Calculated properties

DFT-HSE06 run on zincblende GaAs [F-43m], Cr at the Ga position (CrGa), q = -1, 4 unpaired spins (remark: rough, as its electronic state depends on the k-points) finished: d(Cr–As) for the 4 closest As atoms = 2.49 Å, harmonic chromium–arsenic stretch constant for the 4 closest arsenic atoms = 6.0 eV/Å²
scalar-relativistic Hartree-Fock run on B–Bi pair (neutral atoms, isolated), energies in the center-of-mass system, collision at zero impact parameter, lowest state found (remark: not checked against measurements; lacks spin-orbit coupling, which matters here) finished: classical turning point at 1 eV = 1.812 Å, classical turning point at 3 eV = 1.678 Å, classical turning point at 10 eV = 1.439 Å, classical turning point at 30 eV = 1.176 Å, classical turning point at 100 eV = 0.888 Å
ωB97M-V/SMD//B3LYP-D4 run on breaking of the Si-O bond in a cluster model of SiO2, Si(OSiH3)(OH)F-OSiH3, on reaction with H3PO4 in the aqueous phase, 1 M etchant, 3 more waters treated explicitly, associative channel (remark: this method missed its lab check) finished: Gibbs free energy of the reactant complex relative to the separated reactants at 25 °C = 11.4 kJ mol⁻¹, ΔG(INT1, adduct) at 25 °C relative to separated reactants = 39.4 kJ mol⁻¹, Gibbs free energy change from the isolated reactants to the second transition state (hydrogen transfer) at 25 °C = 53.8 kJ mol⁻¹, free energy of intermediate 2 (an adduct) with respect to the isolated reactants at 25 °C = 52.6 kJ mol⁻¹, Gibbs free energy change from the isolated reactants to transition state 3 (silicon–oxygen bond scission) at 25 °C = 53.9 kJ mol⁻¹, product-complex free energy at 25 °C, referenced to the free reactants = 32.0 kJ mol⁻¹
DFT-r2SCAN run on Al3Sc [Pm-3m], free-standing 2.16 nm diameter [100] nanowire, 88 atoms per repeat, as Al66Sc22 (remark: not checked against measurements) finished: energy per atom relative to the bulk crystal at 0 K = 0.318 eV per atom, (E − E_bulk)/A at 0 K (A the nominal surface area) = 1.61 J/m^2